r2SCAN meta-GGA gives silicon carbide [No. 216] (tensile loading in the [111] direction, uniaxial stress state) (remark: on a k-mesh that may miss the band edges) a calculated E_gap (tensile strain = 0%) of 1.72 eV, a calculated E_gap (tensile strain = 1%) of 1.69 eV, a calculated E_gap (tensile strain = 2.5%) of 1.64 eV, a calculated E_gap (tensile strain = 5%) of 1.54 eV, a calculated E_gap (tensile strain = 7.5%) of 1.46 eV and a calculated E_gap (tensile strain = 10%) of 1.42 eV.
HSE06 hybrid DFT gives the Σ77 (8-23)[11-2] symmetric tilt grain boundary in diamond-cubic Si (remark: from thin grains and few k-points, so it can be tenths of an eV off) a calculated E_gap of 1.58 eV, a position of the highest occupied level relative to the bulk valence band edge of -0.13 eV and a lowest unoccupied level with respect to the bulk conduction band bottom of 0.31 eV.
r2SCAN meta-GGA gives indium phosphide [No. 216] (strained along the (111) plane normal, no lateral cell relaxation) (remark: on a k-mesh that may miss the band edges) a calculated E_gap (tensile strain = 0%) of 1.02 eV, a calculated E_gap (tensile strain = 1.2%) of 0.92 eV, a calculated E_gap (tensile strain = 3%) of 0.76 eV, a calculated E_gap (tensile strain = 6%) of 0.49 eV, a calculated E_gap (tensile strain = 9%) of 0.24 eV and a calculated E_gap (tensile strain = 12%) of 0.00 eV.
r2SCAN meta-GGA gives aluminum nitride [No. 186] (wurtzite, (0001)[11̄00] shear under constant 2 GPa hydrostatic tension, other stress components relaxed, stress and strain relative to the hydrostatic state) (remark: on a k-mesh that may miss the band edges) a calculated Eg at 35% strain in shear of 3.35 eV.
r2SCAN meta-GGA gives mode I cleavage on (111) in carbon [No. 227] (interlayer spacing 1.54 Å at the cleavage plane) (remark: on a k-mesh that may miss the band edges) a calculated bandgap at a rigid opening displacement of 0.15 Å of 4.27 eV, a calculated bandgap at a rigid opening displacement of 0.3 Å of 4.07 eV, a calculated bandgap at a rigid opening displacement of 0.45 Å of 3.57 eV, a calculated bandgap at a rigid opening displacement of 0.6 Å of 2.90 eV, a calculated bandgap at a rigid opening displacement of 0.8 Å of 2.14 eV and a calculated bandgap at a rigid opening displacement of 1.05 Å of 1.89 eV.
HSE06 on r²SCAN geometries gives Ge [Fd-3m] (in shear on (001) along [100], other stresses relaxed) (remark: on a coarse k-mesh that may miss the band edges) a band gap at the r2SCAN maximum stress of 0.00 eV.
r2SCAN meta-GGA gives HfO2 [P21/c] (baddeleyite structure, axes a < b < c, β = 100°, in compression along [010], other stresses relaxed) (remark: on a k-mesh that may miss the band edges) a calculated band gap at 0% compressive strain of 4.55 eV, a calculated band gap at 0.8% compressive strain of 4.55 eV, a calculated band gap at 2% compressive strain of 4.61 eV, a calculated band gap at 4% compressive strain of 4.80 eV, a calculated band gap at 6% compressive strain of 4.89 eV and a calculated band gap at 8% compressive strain of 4.72 eV.
r2SCAN meta-GGA predicts that gallium nitride [No. 186] (wurtzite-type, uniaxial deformation normal to (112̄0) without Poisson relaxation) (remark: on a k-mesh that may miss the band edges) has a calculated E_gap (tensile strain = 15%) of 1.09 eV, a calculated E_gap (tensile strain = 18%) of 0.89 eV, a calculated E_gap (tensile strain = 21%) of 0.71 eV, a calculated E_gap (tensile strain = 24%) of 0.56 eV, a calculated E_gap (tensile strain = 27%) of 0.46 eV and a calculated E_gap (tensile strain = 30%) of 0.30 eV.